According to r2SCAN+rVV10, ordered CuGa0.5Al0.5Te2 (space group C2) has an ionisation energy of a hydrogen-like donor of 12.4 meV, a donor Bohr radius of 50.1 Å and a total (electronic + ionic) dielectric constant ε0 for screening of a point charge of 11.6.

According to DFT-r2SCAN, Er2Si2O7 (space group P21/c) has an ionisation energy of a hydrogen-like donor of 121.6 meV, a donor Bohr radius of 6.9 Å and a total (electronic + ionic) dielectric constant ε0 for screening of a point charge of 9.0.

At the DFT-r2SCAN level, MgZrN2 (space group R-3m) shows an ionisation energy of a hydrogen-like donor of 3.4 meV, a donor Bohr radius of 45.5 Å and a total (electronic + ionic) dielectric constant ε0 for screening of a point charge of 46.0.

At the r2SCAN+rVV10 level, Mg2ZnSe2S (space group Cmc2_1) shows an ionisation energy of a hydrogen-like donor of 59.3 meV, a donor Bohr radius of 16.6 Å and a total (electronic + ionic) dielectric constant ε0 for screening of a point charge of 7.3.

At the r2SCAN+rVV10 level, MgCd2S3 (space group Cmc2_1) shows an ionisation energy of a hydrogen-like donor of 54.8 meV, a donor Bohr radius of 16.9 Å and a total (electronic + ionic) dielectric constant ε0 for screening of a point charge of 7.8.

At the r2SCAN+rVV10 level, AlSiSe3 (space group P-31m) shows an ionisation energy of a hydrogen-like donor of 26.8 meV, a donor Bohr radius of 26.8 Å and a total (electronic + ionic) dielectric constant ε0 for screening of a point charge of 10.2.

At the r2SCAN+rVV10 level, SiTeS (space group C2/m) shows an ionisation energy of a hydrogen-like donor of 351.7 meV, a donor Bohr radius of 3.0 Å and a total (electronic + ionic) dielectric constant ε0 for screening of a point charge of 6.4.

According to r2SCAN+rVV10, SiSe (space group Cmc2_1) has an ionisation energy of a hydrogen-like donor of 83.1 meV, a donor Bohr radius of 8.9 Å and a total (electronic + ionic) dielectric constant ε0 for screening of a point charge of 9.9.

According to DFT-r2SCAN, AgCd2AlS4 (space group I-42m) has an ionisation energy of a hydrogen-like donor of 42.9 meV, a donor Bohr radius of 19.8 Å and a total (electronic + ionic) dielectric constant ε0 for screening of a point charge of 8.5.

At the r2SCAN+rVV10 level, CsTmHgS3 (space group Cmcm) shows an ionisation energy of a hydrogen-like donor of 45.13 meV, a donor Bohr radius of 13.2 Å and a total (electronic + ionic) dielectric constant ε0 for screening of a point charge of 12.5.

According to r2SCAN+rVV10, ordered Mg0.8Cd0.2Se (space group R3m) has an ionisation energy of a hydrogen-like donor of 59.5 meV, a donor Bohr radius of 17.0 Å and a total (electronic + ionic) dielectric constant ε0 for screening of a point charge of 7.1.

According to r2SCAN+rVV10, LiScS2 (space group R-3m) has an ionisation energy of a hydrogen-like donor of 36.8 meV, a donor Bohr radius of 10.4 Å and a total (electronic + ionic) dielectric constant ε0 for screening of a point charge of 18.1.

According to DFT-PBEsol, zinc-blende InP (space group F-43m) has an ionisation energy of a hydrogen-like donor of 3.2 meV, a donor Bohr radius of 155.6 Å and a total (electronic + ionic) dielectric constant ε0 for screening of a point charge of 14.4.

According to DFT-r2SCAN, Rb2LiAsO4 (space group Cmc2_1) has an ionisation energy of a hydrogen-like donor of 208.19 meV, a donor Bohr radius of 5.5 Å and a total (electronic + ionic) dielectric constant ε0 for screening of a point charge of 7.2.

At the DFT-r2SCAN level, SrZrO3 (space group Pnma) shows an ionisation energy of a hydrogen-like donor of 12.8 meV, a donor Bohr radius of 15.6 Å and a total (electronic + ionic) dielectric constant ε0 for screening of a point charge of 35.6.

According to DFT-r2SCAN, Sr2In2O5 (space group Pnma) has an ionisation energy of a hydrogen-like donor of 37.5 meV, a donor Bohr radius of 15.0 Å and a total (electronic + ionic) dielectric constant ε0 for screening of a point charge of 12.7.

At the r2SCAN+rVV10 level, Ag2S (space group Cmcm) shows an ionisation energy of a hydrogen-like donor of 26.4 meV, a donor Bohr radius of 16.0 Å and a total (electronic + ionic) dielectric constant ε0 for screening of a point charge of 16.6.

According to DFT-r2SCAN, Cu12VAs3S16 (space group R3c) has an ionisation energy of a hydrogen-like donor of 31.4 meV, a donor Bohr radius of 17.7 Å and a total (electronic + ionic) dielectric constant ε0 for screening of a point charge of 12.9.

At the r2SCAN+rVV10 level, PtGeSe (space group Pca21) shows an ionisation energy of a hydrogen-like donor of 4.4 meV, a donor Bohr radius of 68.1 Å and a total (electronic + ionic) dielectric constant ε0 for screening of a point charge of 23.9.

According to DFT-r2SCAN, chalcopyrite MgSiP2 (space group I-42d) has an ionisation energy of a hydrogen-like donor of 49.4 meV, a donor Bohr radius of 14.4 Å and a total (electronic + ionic) dielectric constant ε0 for screening of a point charge of 10.1.

According to r2SCAN+rVV10, Al2BiSb (space group I-42d) has an ionisation energy of a hydrogen-like donor of 4.7 meV, a donor Bohr radius of 113.9 Å and a total (electronic + ionic) dielectric constant ε0 for screening of a point charge of 13.4.

According to DFT-r2SCAN, clinohedrite (CaZnSiO4·H2O) has an ionisation energy of a hydrogen-like donor of 179.7 meV, a donor Bohr radius of 5.7 Å and a total (electronic + ionic) dielectric constant ε0 for screening of a point charge of 7.4.

At the DFT-r2SCAN level, Cu2BeSnS4 (space group I-42m) shows an ionisation energy of a hydrogen-like donor of 19.3 meV, a donor Bohr radius of 32.7 Å and a total (electronic + ionic) dielectric constant ε0 for screening of a point charge of 11.4.

According to DFT-r2SCAN, zinc-blende GaAs (space group F-43m) has an ionisation energy of a hydrogen-like donor of 3.7 meV, a donor Bohr radius of 143.2 Å and a total (electronic + ionic) dielectric constant ε0 for screening of a point charge of 13.6.

According to DFT-r2SCAN, MgIn2S4 (space group Imma) has an ionisation energy of a hydrogen-like donor of 15.1 meV, a donor Bohr radius of 37.6 Å and a total (electronic + ionic) dielectric constant ε0 for screening of a point charge of 12.7.

At the r2SCAN+rVV10 level, CdAlSbTe (space group R3m) shows an ionisation energy of a hydrogen-like donor of 10.9 meV, a donor Bohr radius of 58.5 Å and a total (electronic + ionic) dielectric constant ε0 for screening of a point charge of 11.3.

At the DFT-PBEsol level, BeGa2S4 (space group I-4) shows an ionisation energy of a hydrogen-like donor of 75.0 meV, a donor Bohr radius of 10.3 Å and a total (electronic + ionic) dielectric constant ε0 for screening of a point charge of 9.1.

According to DFT (LDA), InAl2N3 (space group Cmc2_1) has an ionisation energy of a hydrogen-like donor of 42.5 meV, a donor Bohr radius of 17.0 Å and a total (electronic + ionic) dielectric constant ε0 for screening of a point charge of 9.9.

According to r2SCAN+rVV10, Ra2Ca2Bi2S (space group I4/mmm) has an ionisation energy of a hydrogen-like donor of 9.4 meV, a donor Bohr radius of 33.5 Å and a total (electronic + ionic) dielectric constant ε0 for screening of a point charge of 22.3.

At the r2SCAN+rVV10 level, ordered Mg0.25Hg0.25Zn0.5Se (space group I-42m) shows an ionisation energy of a hydrogen-like donor of 16.6 meV, a donor Bohr radius of 40.5 Å and a total (electronic + ionic) dielectric constant ε0 for screening of a point charge of 10.7.

According to DFT-r2SCAN, ordered Sr0.8Ca0.2O (space group R-3m) has an ionisation energy of a hydrogen-like donor of 45.9 meV, a donor Bohr radius of 9.2 Å and a total (electronic + ionic) dielectric constant ε0 for screening of a point charge of 16.7.

According to r2SCAN+rVV10, LiTlCdSe3 (space group Cm) has an ionisation energy of a hydrogen-like donor of 14.8 meV, a donor Bohr radius of 41.5 Å and a total (electronic + ionic) dielectric constant ε0 for screening of a point charge of 11.7.